Al_6/ML-MoSe<sub>2</sub> (ML = monolayer), lowest form found, unreacted with the surface
functional: r2SCAN+rVV10
remark: this method missed its lab check
cluster binding energy per atom vs. separated adatoms on the surface (positive = bound): 0.99 eV
energy required to detach a single atom from the cluster onto the bare surface as an isolated adatom: 2.00 eV
formation energy per metal atom (reference: bulk metal): 1.36 eV
E<sub>b</sub>/n relative to isolated gas-phase atoms (positive = bound): 2.38 eV
dissociation energy into adsorbed 4-atom and 2-atom clusters: 2.68 eV
dissociation energy into adsorbed 3-atom and 3-atom clusters: 3.17 eV

gallium interstitial in amorphous Ta<sub>2</sub>O<sub>5</sub>, charge +3, mean over cells
functional: HSE06 on r2SCAN geometries
remark: not checked against measurements; a learned potential made the glass
barrier to diffuse 10 Å from its lowest-energy site: 2.35 eV

fluorinated wurtzite ZnO(0001), with 5.6 bridging F per nm², etch step *ZnF2 + *O + HF(g) + H2O(g) → *ZnF2-F + *O-H + H2O(g), where F is shared with Zn and Zn (HF splitting its H-F bond over ZnF2 and O, with H2O as the proton's relay), 1.08 nm² cell
functional: r2SCAN+rVV10
remark: not checked against measurements; a higher saddle may lie on the way; other bonds change too; the barrier may be largely the molecule's release from another site; the polar slab has an unscreened field; the product isn't quite the equation's
reverse activation energy from the adsorbed products: 1.06 eV

reaction Ru(acac)2(CO)2* → Ru(acac)2(CO)* + CO* on Al-terminated RuAl(100), acac: acetylacetonate
functional: r2SCAN+rVV10//rev-vdW-DF2
remark: this method puts whole depositions too far uphill
surface reaction energy ΔE, each adsorbate in its own cell: -0.54 eV